Compound & System & Method & Remark & q(E$_F$ = E$_{VBM}$), a-Al$_2$O$_3$ [e] & Stable charge q with the Fermi energy at the amorphous Al$_2$O$_3$ conduction-band edge [e] \\
\hline
interstitial H near the interface of amorphous Al2O3 on amorphous SiO2 & 4.9 Å into the amorphous Al2O3 from interface 2, bonded to 1 O at charge +1, bonded to 2 Al at charge -1 & DFT-r2SCAN & one site in one model; shallow levels aren't counted; includes a wider rearrangement of the stack & 1 & -1 \\